Computed values

Compound, Symmetry, System, Functional, Remark, Result, measured
(100)-oriented orthorhombic LiEuO₂ surface, Pnma, 11.3 Å slab, r2SCAN meta-GGA, -, ionization potential 4.59 eV, -
Sc2Ir2O7, Fd-3m, "Cr substituting for Ir, 1 in 8", HSE06 hybrid DFT, -, N(E) within ~0.4 eV of EF 0.066 states/eV per atom; degree of spin polarisation around EF -95.46 %; net spin magnetisation per cell 3 μB; largest on-site spin moment 2.572 μB, -
orthorhombic TaNb₁₄Ir, Cmmm, -, optPBE-vdW, -, N(E) within ~0.4 eV of EF 1.187 states/eV per atom, -
Au2Ag3, C2/m, "(001) surface, 4.5 Å film", vdW-DF-cx, doubtful: it includes the strain energy of another functional's geometry, surface formation energy 1.50 J m-2, -
(0001)-oriented hexagonal CrSi₂ surface, -, 12.6 Å slab, DFT-LDA, -, work function Φ 4.46 eV, "CrSi2 (C40, P6222): work function 3.9 eV"
KMnF3, -, "(100) film, about 9 Å thick", DFT-LDA, not the ground state, largest on-site spin moment 4.580 μB, -
orthorhombic ZrSe, Cmcm, -, HSE06 hybrid DFT, -, bulk elastic modulus 130 GPa, -
trigonal Cd₆SSeTe₄, P3m1, "Sb dopant on a Te site (site 3 of 4), 1-in-12 replacement", HSE06 hybrid DFT, -, calculated highest occupied to lowest unoccupied eigenvalue gap 0.000 eV, -
monoclinic Ca₂RuCuZn₆, C2/m, -, r2SCAN+SOC, doubtful: it includes the strain energy of another functional's geometry, E_f -0.14 eV atom⁻¹, -
monoclinic TaMo₃S₄Se₄, Pm, -, r2SCAN+D3(BJ), -, E_f -0.95 eV atom⁻¹, -
tetragonal Hf₄CuZn₃, P4/mmm, "neutral missing Zn atom (site 1 of 2), supercell size: 32 atoms, reference: pure elements", GGA-PBEsol, -, ΔEf 1.80 eV, -
(11-20)-oriented trigonal Co₄PdNi surface, P3m1, 7.6 Å slab, GGA-PBEsol, -, surface formation energy 2.48 J m-2, -
orthorhombic Cu₂InSn, Pmc2₁, -, GGA-PBEsol, -, bulk elastic modulus 90 GPa, -
InRhO3, Pnma, "(001) surface, 10.5 Å film", HSE06 hybrid DFT, -, avg. NN distance rNN 2.023 Å; distance between the top and bottom atomic planes of the slab 9.498 Å; shortest interatomic contact 1.917 Å, -
orthorhombic Ca₃CdO₂S₂, Pmm2, -, HSE06 hybrid DFT, -, V/N 18.7 Å^3/atom, -
HfSn₂S₃Se₃, -, "Pb dopant on a Sn site (next to 4 S and 2 Se) in a sheet, x_Pb = 25%", r2SCAN meta-GGA, -, CBM depth below vacuum 5.99 eV, -